Simulation summary

At the ωB97M-V//ωB97X-D3(BJ) level, the gas-phase reaction WFCl5⁻ → WFCl4⁻ + Cl (remark: not checked against measurements; far from the other functionals) shows a dissociation energy at 0 K of 3.03 eV.
At the ωB97M-V//ωB97X-D3(BJ) level, the gas-phase dissociation NbMe4⁻ → NbMe3 + CH3⁻ (remark: not checked against measurements) shows a dissociation energy at 0 K of 3.60 eV.
According to ωB97M-V//ωB97X-D3(BJ), the gas-phase dissociation FeMe⁺ → Fe⁺ + CH3 (remark: not checked against measurements; unsure, as CCSD(T) disagrees; a ground state's spin is unsure) has a dissociation energy at 0 K of 2.76 eV.
According to ωB97M-V//ωB97X-D3(BJ), the fragmentation of gas-phase La(NH2)2⁺ to NH2⁺ and neutral La(NH2) (remark: not checked against measurements) has a dissociation energy at 0 K of 10.14 eV.
At the ωB97M-V//ωB97X-D3(BJ) level, the gas-phase dissociation Si(SH)3⁺ → Si(SH)2⁺ + SH (remark: not checked against measurements) shows a dissociation energy at 0 K of 3.94 eV.
At the ωB97M-V//ωB97X-D3(BJ) level, the reaction CHClBrI⁺(g, rearranged) → CHClBr(g) + I⁺(g) (remark: not checked against measurements) shows a dissociation energy at 0 K of 2.60 eV.
At the ωB97M-V//ωB97X-D3(BJ) level, the gas-phase reaction SOF4⁻ → SF4 + O⁻ (remark: not checked against measurements) shows a dissociation energy at 0 K of 4.52 eV.
According to ωB97M-V//ωB97X-D3(BJ), the gas-phase dissociation FeCpH⁺ (rearranged) → FeH⁺ + Cp (remark: not checked against measurements) has a dissociation energy at 0 K of 3.53 eV.
According to ωB97M-V//ωB97X-D3(BJ), the gas-phase dissociation TiMeCl3⁺ → TiMeCl2⁺ + Cl (remark: not checked against measurements) has a dissociation energy at 0 K of 2.47 eV.
At the ωB97M-V//ωB97X-D3(BJ) level, the gas-phase dissociation Ru(NMe2)⁺ → Ru⁺ + NMe2 (remark: not checked against measurements; a ground state's spin is unsure; an atom's spin-orbit lowering may be too small) shows a dissociation energy at 0 K of 2.46 eV.
At the ωB97M-V//ωB97X-D3(BJ) level, the gas-phase dissociation InH(OEt)⁻ → In(OEt)⁻ + H (remark: not checked against measurements) shows a dissociation energy at 0 K of 2.63 eV.
At the ωB97M-V//ωB97X-D3(BJ) level, the gas-phase reaction HO2⁻ → OH + O⁻ (parent molecule: hydroperoxyl radical) (remark: not checked against measurements) shows a dissociation energy at 0 K of 2.32 eV.
According to ωB97M-V//ωB97X-D3(BJ), the gas-phase dissociation Si(OMe)2(OEt)⁻ → Si(OMe)(OEt)⁻ + OCH3 (remark: not checked against measurements) has a dissociation energy at 0 K of 4.48 eV.
According to ωB97M-V//ωB97X-D3(BJ), the gas-phase dissociation Mo(NtBu)(OH)2⁻ → Mo(OH)2⁻ + NtBu (remark: not checked against measurements) has a dissociation energy at 0 K of 4.83 eV.
According to ωB97M-V//ωB97X-D3(BJ), the gas-phase dissociation LaH(NHMe)2⁻ → La(NHMe)2 + H⁻ (remark: not checked against measurements) has a dissociation energy at 0 K of 2.51 eV.
At the ωB97M-V//ωB97X-D3(BJ) level, the gas-phase dissociation CF3OCF=CF2⁻ → CF2CFO + CF3⁻ (parent molecule: perfluoro(methyl vinyl ether)) (remark: not checked against measurements) shows a dissociation energy at 0 K of 0.88 eV.
According to ωB97M-V//ωB97X-D3(BJ), the gas-phase dissociation GeCl2(NMe3)⁺ → GeCl(NMe3)⁺ + Cl (remark: not checked against measurements) has a dissociation energy at 0 K of 1.91 eV.
According to ωB97M-V//ωB97X-D3(BJ), the gas-phase reaction PtS2⁻ → PtS⁻ + S (remark: not checked against measurements; spin-contaminated) has a dissociation energy at 0 K of 4.29 eV.
At the ωB97M-V//ωB97X-D3(BJ) level, loss of I⁺ from gas-phase MoO2I2⁺ leaving neutral MoO2I (remark: not checked against measurements; includes a large, rough spin-orbit shift) shows a dissociation energy at 0 K of 3.10 eV.
At the ωB97M-V//ωB97X-D3(BJ) level, the gas-phase dissociation Zn(NHMe)2⁺ → Zn(NHMe) + NHMe⁺ (rearranged) (remark: not checked against measurements) shows a dissociation energy at 0 K of 1.28 eV.
According to ωB97M-V//ωB97X-D3(BJ), the gas-phase dissociation Ti(SiH3)Cl3⁻ → TiCl3⁻ + SiH3 (remark: not checked against measurements; unsure, as CCSD(T) disagrees) has a dissociation energy at 0 K of 2.24 eV.
According to ωB97M-V//ωB97X-D3(BJ), the gas-phase dissociation TiF3(OH)⁻ → TiF3 + OH⁻ (remark: not checked against measurements) has a dissociation energy at 0 K of 4.09 eV.
According to ωB97M-V//ωB97X-D3(BJ), the gas-phase dissociation GeMe3(tBu)⁺ → GeMe3 + tBu⁺ (remark: not checked against measurements) has a dissociation energy at 0 K of 1.72 eV.
At the ωB97M-V//ωB97X-D3(BJ) level, the gas-phase dissociation CF3OCH3⁻ (in loosely held pieces) → CF3OCH2⁻ (rearranged) + H (parent molecule: methyl trifluoromethyl ether) (remark: not checked against measurements) shows a dissociation energy at 0 K of 2.53 eV.